Calculated properties

1. orthorhombic CuAl<sub>3</sub>PN<sub>5</sub> (#20): r2SCAN meta-GGA shear modulus μ 126 GPa, Young's modulus 317 GPa
2. orthorhombic La<sub>2</sub>WO<sub>6</sub> (#19): r²SCAN+U shear modulus μ 47 GPa, Young's modulus 126 GPa
3. orthorhombic Fe<sub>2</sub>NiAl<sub>3</sub> (#47): r2SCAN meta-GGA shear modulus μ 78 GPa, Young's modulus 195 GPa
4. AlTi3O8 (Pmmn): r²SCAN+U shear modulus μ 61 GPa, Young's modulus 165 GPa
5. orthorhombic CuNi<sub>2</sub>Te<sub>2</sub> (#25): r2SCAN meta-GGA shear modulus μ 39 GPa, Young's modulus 102 GPa
6. rhombohedral CaHf(BO<sub>3</sub>)<sub>2</sub> (#148): r2SCAN meta-GGA shear modulus μ 62 GPa, Young's modulus 159 GPa
7. MgZn2F6 (P42/mnm): DFT (PBEsol) shear modulus μ 40 GPa, Young's modulus 107 GPa
8. hexagonal Ta<sub>2</sub>GaN (#194): r2SCAN meta-GGA shear modulus μ 110 GPa, Young's modulus 286 GPa